Calculated properties

compound  symmetry  functional  surface energy per unit area [J/m2]
Sc3Rh4Hg(0001) surface  R-3m  r2SCAN  1.64